Simulation summary

TlSbPBr (R3m, #160), +1.6% (0001) biaxial strain, out-of-plane dimension fixed; PET-OMAD-S (machine-learned potential); energy relative to the unstrained cell 3.191 meV/atom; mean in-plane stress, positive in tension 1.116 GPa